According to PBEsol ΔSCF on r²SCAN geometries, the As-vacancy pair (As_Ge–V_Ge) in diamond-cubic Ge (at the measured lattice, charge -1, atom: As with 3 Ge at 2.48 Å, part of the defect) (remark: such values missed their lab check; the ground state's spin is unsure; one k-point can split like atoms by about 0.3 eV; less sure, as charge may have moved towards the hole) has an As 3d core-level binding energy shift relative to substitutional As on the Ge site in charge state +1 of -1.03 eV.
At the PBEsol ΔSCF on HSE06 geometries level, an As atom (bonded to 1 Ga at 2.42 Å, 1 Al at 2.57 Å and 1 In at 2.69 Å; 4.2 Å from the defect's centre; 0.6 Å into the In0.5Ga0.5As from the interface) at an As dangling bond (backed by one As, one Ga and one In) with O in place of the As (charge -2; 1.6 Å into the In0.5Ga0.5As from the interface) in a stack of Al2O3/As-terminated In0.5Ga0.5As(001) (remark: atoms' shifts narrowly missed their lab check; one small model of the interface; the alloy is an ordered stand-in; includes a wider rearrangement of the stack) shows a ΔEB(As 3d) with respect to the mean EB inside the In0.5Ga0.5As without the defect of -0.88 eV, an As 3d initial-state shift with respect to the average binding energy in the interior of the In0.5Ga0.5As without the defect of -0.95 eV and a ΔEB(As 3d), final-state component, referred to the average line inside the In0.5Ga0.5As in the defect-free structure of 0.07 eV.
According to PBEsol ΔSCF on HSE06 geometries, an As atom (bonded to 1 Al at 2.43 Å and 3 Ga at 2.45 to 2.46 Å; 4.0 Å from the defect's centre; 4.9 Å into the Al0.25Ga0.75As from the interface) at Ga on As's site (charge 0; spin moment 2 μB; 4.9 Å into the Al0.25Ga0.75As from the interface) in a stack of pseudomorphic Al0.25Ga0.75As on GaAs(001) (remark: atoms' shifts narrowly missed their lab check; one small model of the interface; the alloy is an ordered stand-in; the mean of any spin-split line; includes this model's interface dipole) has a ΔEB(As 3d) with respect to the mean EB inside the GaAs without the defect of -0.21 eV.
According to r²SCAN ΔSCF, a Sc atom occupying a B lattice site (Sc_B) in zinc-blende BAs (charge 0, atom: As with 3 B at 2.10 Å and 1 Sc at 2.91 Å, 1.9 Å from the defect) (remark: such values missed their lab check; one k-point can split like atoms by about 0.3 eV) has an As 3d core-level shift relative to the perfect crystal of -0.90 eV, an initial-state term of ΔEB(As 3d) (defective minus perfect crystal) of -0.84 eV and a final-state contribution to the As 3d core-level shift relative to the perfect crystal of -0.06 eV.